Calculated properties

## Si(001)-2×1 with all other surface sites capped by H, band of the Si-H stretch of SiH bonded to three Si (2 modes per cell) at the reacting site after the step Cl* + H* → HCl(g) (with one atom from each of two neighbouring top atoms that aren't dimerised (SiH-Cl and SiH-H); each site atom also has an outer H), 2.4 nm² cell
rev-vdW-DF2 results
remark: the product may have lower forms
intensity-weighted average harmonic wavenumber: 2081 1/cm

## amorphous SiO2 surface carrying 4.1 × 10¹⁴ OH/cm², gain peak (mostly the antisymmetric deformation of CH3 bonded to Si) in the infrared difference spectrum (after less before, reacting groups only, field normal to the surface, 20 cm-1 line width) of the step O-H* + SiMe3Cl → O-SiMe2Cl* + CH4, 1.5 nm² cell
r²SCAN+rVV10 results
remark: such values missed their lab check in r2SCAN+rVV10; one small patch, and a learned potential made the glass; the product may have lower forms
ω_harm: 1439 1/cm